Simulation summary

Calculations on Zr$_2$CdTl (#123) with r²SCAN yield a magnetic moment of 0.00 μ_B/atom.
Calculations on InZrS$_2$ (#164) with r²SCAN yield a G of 12 GPa and a Young's modulus E of 33 GPa.
Calculations on Nb$_4$As$_3$ (#63) with r²SCAN+rVV10 yield a magnetic moment of 0.00 μ_B/atom.
Calculations on Ca$_2$Hf$_7$O$_{16}$ (#148) with r²SCAN yield a maximum directional lattice thermal conductivity at 300 K from the Boltzmann transport equation with r2SCAN of 4.75 W/mK.
Calculations on Magnéli phase V$_6$O$_{11}$ with r²SCAN+U yield a maximum atomic magnetic moment μ$_{max}$ of 1.40 μB, a μ_0M_s of 0.54 T and a magnetic energy difference ΔE = E$_{other}$ − E$_{FM}$ (lowest-energy other order) of 5 meV per magnetic atom.
Calculations on Sr2CuO3 (Immm) with Boltzmann equation in the hybrid HSE06 (remark: without scattering by spins) yield a max/min LTC anisotropy at 300 K (DFT-HSE06 + BTE) of 1.38, a HSE06-BTE phonon thermal conductivity at 300 K, minimised over all directions of 6.93 W/mK and an orientation-averaged phonon thermal conductivity at 300 K calculated with the HSE06 hybrid functional of 8.24 W/mK.
With r²SCAN, we obtain for Sc$_2$ZrAg (#225) a current spin polarisation (positive for majority spin) of 10 %, a minimum plasma frequency over all directions of 3.16 eV, a largest plasma energy ħω_p along any direction of 3.16 eV, a ρλ product of 21.1 10⁻¹⁶ Ω m², a ρ × λ (best axis) of 21.1 10⁻¹⁶ Ω m² and a ρλ along the worst axis of 21.1 10⁻¹⁶ Ω m².
With r²SCAN, we obtain for Sr3V2O8 (R-3m) a ρ$_{calc}$ of 4.48 g/cc, a signed distance to the hull of all other phases (positive above) of -90 meV atom⁻¹ and a cohesive energy of the solid of 6.01 eV atom⁻¹.